## BaMn2Ge2 (I4/mmm)
DFT-LDA results
mean atomic volume: 19.5 A^3/atom

## Hf$_{6}$CN$_{2}$ (P$\bar{3}$1m), -1.5% biaxial strain in the (10-10) plane
r2SCAN+SOC results
mean atomic volume: 15.4 A^3/atom